Calculated properties

DFT-HSE06 predicts that InNb$_{3}$ in P4/mmm, No. 123 has a density of states within about 0.4 eV of the Fermi level of 0.455 states/eV per atom.
optB88-vdW predicts that Al$_{9}$NbTi$_{2}$ in I4/mmm, No. 139 has a density of states within about 0.4 eV of the Fermi level of 0.369 states/eV per atom.